Simulation summary

## chalcopyrite NaPN2
PET-OMAD-S (machine-learned potential) results
elastic tensor component C44: 116.4 GPa
Voigt-Reuss-Hill Poisson ratio ν_VRH: 0.236
longitudinal sound speed in the polycrystalline material: 8.965 km s⁻¹
shear sound speed (polycrystalline): 5.267 km s⁻¹
Debye temperature ΘD from the average sound velocity: 785.5 K

## monoclinic CaInO2Br (#12)
DFT (PBEsol) results
remark: doubtful
directionally averaged hole effective mass (harmonic mean): 2.043 mₑ

## orthorhombic Hf2TiRu3Al6 (#44)
hybrid DFT (HSE06) results
computed VBM–CBM gap: 0.56 eV

## B2 ScCu (Pm-3m)
PET-OMAD-S (machine-learned potential) results
Voigt-Reuss-Hill Poisson ratio ν_VRH: 0.304
longitudinal sound speed in the polycrystalline material: 5.152 km s⁻¹
shear sound speed (polycrystalline): 2.734 km s⁻¹
Debye temperature ΘD from the average sound velocity: 357.1 K

## cubic TiVCr4 (#216)
RPA@r2SCAN results
ΔEf: -0.04 eV/atom

## tetragonal CaMgS2 (#123)
PET-MAD-S 1.6 (machine-learned potential) results
lowest zone-centre optic mode frequency (negative when imaginary): 115.0 cm-1

## WMo2 (P-1), +3% biaxial strain in the (010) plane
PET-MAD-S 1.6 (machine-learned potential) results
volume per atom: 16.4 Å3/atom

## orthorhombic Pb2ZnS3 (#63), on the lattice of Pb2CdS3
TPSSh results
computed min. direct gap: 1.775 eV

## GaAl4N5 (Imm2), +0.5% uniaxial strain along [100]
DFT (r2SCAN) results
distance from gallium to the furthest atom in its first coordination sphere: 1.957 angstrom
⟨ε⊥⟩: -0.118 %

## Ag3Ga (Pm-3m)
PET-OMat-S (machine-learned potential) results
remark: without LO-TO splitting
highest-frequency Γ mode without LO–TO splitting: 150 cm-1

## trigonal ordered Ba0.5Ca0.5AgZn (#164)
PET-MAD-S 1.6 (machine-learned potential) results
remark: without LO-TO splitting
highest-frequency Γ mode without LO–TO splitting: 181 cm-1

## orthorhombic ZnAlAsO (#29)
r2SCAN+D3(BJ) results
computed VBM–CBM gap: 1.15 eV

## cubic TiS2 (Fd-3m)
DFT (r2SCAN) results
Hill shear modulus: 34.22 GPa
aggregate Young's modulus Y (VRH): 84.83 GPa
elastic tensor component C11: 87.07 GPa
elastic tensor component C12: 37.87 GPa
elastic tensor component C44: 42.69 GPa
Voigt-Reuss-Hill Poisson ratio ν_VRH: 0.239

## cubic IrRh3 (#221)
r2SCAN+rVV10 results
volume per atom: 13.7 Å3/atom

## cubic TaNi4Cu (#216)
optB86b-vdW results
N(E) within ~0.2 eV of EF: 0.684 states/eV per atom

## orthorhombic Rh3Sn (#69)
AM05 results
computed VBM–CBM gap: 0.00 eV

## trigonal Ga2NP (#156), +2.4% biaxial strain in the (10-10) plane
DFT (PBEsol) results
length of lattice vector c: 5.982 angstrom
density: 4.786 g cm⁻³
average distance from each atom to its closest neighbor: 2.075 angstrom
distance from gallium to the closest atom in its first coordination shell: 1.978 angstrom
distance from gallium to the furthest atom in its first coordination sphere: 2.409 angstrom
out-of-plane strain ε⊥ for the (10-10) orientation: -1.702 %

## Cu4Sn (I4/m), -0.8% biaxial strain in the (001) plane
DFT (PBEsol) results
remark: without LO-TO splitting
highest-frequency Γ mode without LO–TO splitting: 206 cm-1

## scheelite-type CaMoO4 (I41/a), +2% biaxial strain in the (001) plane
DFT (PBEsol) results
lowest zone-centre optic mode frequency (negative when imaginary): 114.0 cm-1
orientationally averaged electronic relative permittivity εr,∞: 4.010
isotropically averaged refractive index n(λ → ∞): 2.003
optical birefringence (extraordinary minus ordinary): 0.006
measured: unstrained CaMoO4 (powellite, I41/a): size of the birefringence 0.011 (at 589 nm); unstrained CaMoO4 (powellite, tetragonal, I41/a): refractive index 1.974 (at 589 nm)

## orthorhombic NbCrMo (#74)
hybrid DFT (HSE06) results
incompressibility: 246 GPa

## CaSn2O5 (C2/c)
r2SCAN+D3(BJ)-ATM results
electron effective mass m*: 0.32 mₑ

## hexagonal TlBr2I (#194)
MACE-MPA-0 (machine-learned potential) results
remark: doubtful: it relaxed to a cell whose proportions differ from the given one's by over 8%
elastic tensor component C11: 15.25 GPa
elastic tensor component C12: 9.95 GPa
elastic tensor component C13: 11.83 GPa
elastic tensor component C33: 18.93 GPa
elastic tensor component C44: -1.47 GPa

## trigonal TiSnTaS6 (#156)
rVV10 results
volume per atom: 21.1 Å3/atom

## orthorhombic HgP2 (#33), -0.75% uniaxial strain along [001]
DFT (r2SCAN) results
computed VBM–CBM gap: 1.46 eV